First-principles data

## LiAcTi₂O₆ [R3, no. 146]
r2SCAN results
volume: 12 Å^3/atom

## Na₂PdH₂ [I4/mmm, no. 139]
isotropic Eliashberg theory in PBEsol results
superconducting critical temperature Tc from the isotropic Eliashberg equations: 0.0 K

## Na7SbS6 [R3], gap: HSE06, wavelength: 480, thickness: 500
r2SCAN with independent particles and HSE06's gap, at long wavelengths results
long-wavelength refractive index (IPA): 1.95
long-wavelength birefringence in the independent-particle approximation: 0.016

## RbClF₆ [R-3, no. 148]
HSE06 results
calculated energy gap: 4.6 eV

## YScS₂ [R-3m, no. 166]
r2SCAN results
volume: 19 Å^3/atom

## cubic Laves phase CaPt₂
r2SCAN, from the optical spectrum results
Drude plasma frequency: 4.89 eV

## Na2AgAs [Cmcm]
HSE06 results
formation energy from the elements: -0.4 eV atom⁻¹

## CaCu₂Ge₂ [I4/mmm, no. 139]
r2SCAN results
ρ(300 K) for 8 nm × 8 nm wire from r2SCAN: 16.7 uOhm cm

## GeF₃ [P2₁, no. 4]
a switching path (energies and Berry phases in r2SCAN) results
ideal switching field: 19.9 MV/cm

## RbAc₂CuSeS₃ [Cmcm, no. 63]
PBEsol results
net magnetization: 0.0 Bohr magnetons per atom

## KCu2S2 [P42/m]
r2SCAN+rVV10 results
volume: 24 Å^3/atom

## Be₂(BO₃)F [R32, no. 155]
at 0 K, r2SCAN results
maximum rij^S: 0.70 pm/V
n³r^S in the optimum orientation: 2.5 pm/V
maximum clamped n³r/ε (ε along the applied field): 0.56 pm/V

## ZrZnGe [I4/mmm, no. 139]
r2SCAN results
net magnetization: 0.0 Bohr magnetons per atom

## W3MoTe8 [P-6m2]
r2SCAN+D4 results
calculated energy gap: 0.9 eV

## Pt₅HgSe [P4/mmm, no. 123]
r2SCAN+rVV10 results
volume: 17 Å^3/atom

## TlNbO₃ [C2/c, no. 15]
r2SCAN results
net magnetization: 0.0 Bohr magnetons per atom